Compound  Space group  Functional  Result
Fe3Mo5N8  C2/m  r²SCAN  largest atomic moment 3.23 μB; magnetisation 0.00 T; size of the spin polarisation at Fermi level 0.00 %; lead of parallel spins over the best other order -69 meV per magnetic atom
Cu2Te3  C2/m  rev-vdW-DF2  net magnetic moment 0.00 μB per atom